First-principles data

Ta3TiC2 (No. 14)
functional: r2SCAN
E_f: -0.69 eV per atom

Immm V3B4(001) on Pm-3m SrTiO3(100)
functional: r2SCAN+rVV10 with HSE06 band edges
remark: this method failed a lab check: a barrier's change between two metals on one substrate
Schottky barrier height for electrons: 0.245 eV
Schottky barrier height for holes: 3.09 eV

Fm-3m Ca(100) on Pm-3m ScPt3(100)
functional: r2SCAN+rVV10
interface separation energy: 3.25 J/m2
shortest film–substrate distance: 2.86 Å
work function difference (Ca minus ScPt3): -2.42 eV

Fm-3m NaBr(100) on I4/mcm SrS2(001), fit 2
functional: r2SCAN+rVV10
interface separation energy: 0.316 J/m2
shortest film–substrate distance: 2.90 Å
interface dipole Δ: -0.233 eV

magnesium/boron phosphide (110) metal-semiconductor junction
functional: r2SCAN
interfacial energy: 0.963 J/m2

film of P-3m1 magnesium iodide (0001) on P-3m1 GST(0001)
functional: r2SCAN+rVV10
interface separation energy: 0.229 J/m2
shortest film–substrate distance: 4.18 Å
interface dipole Δ: -0.170 eV

P213 PtAl(100) on Pmc21 AlGaN2(110) [wurtzite (10-10)], fit 2
functional: r2SCAN+rVV10
remark: this method failed a lab check: work of separation
interface separation energy: 2.27 J/m2

CaRh2O4 (Pnma)
functional: HSE06
theoretical direct band gap: 2.77 eV

GaP/AlP on GaP(001)
functional: HSE06+SOC
electron barrier from GaP into AlP: -0.613 eV
hole barrier from GaP into AlP: 0.599 eV
theoretical band gap Eg of GaP: 2.22 eV
theoretical band gap Eg of AlP: 2.20 eV
lab value: the interface of AlP with GaP (zincblende): valence band offset = 0.55 eV (GaP's edge is the higher)

Fm-3m Ag(100) on P42/mnm MgSb2O6(001), fit 2
functional: r2SCAN+rVV10 with HSE06 band edges
remark: this method failed a lab check: a barrier's change between two metals on one substrate
Schottky barrier height for electrons: 0.916 eV
Schottky barrier height for holes: 2.36 eV

P42/nmc HfO2(001) on P42/mnm SnO2(100)
functional: r2SCAN+rVV10
interface separation energy: 2.03 J/m2
shortest film–substrate distance: 1.99 Å
interface dipole Δ: -0.454 eV

film of P6_3/mcm Zr5Ge3(10-10) on F-43m zinc selenide (110)
functional: r2SCAN+rVV10
shortest film–substrate distance: 2.64 Å
interface dipole Δ: -0.761 eV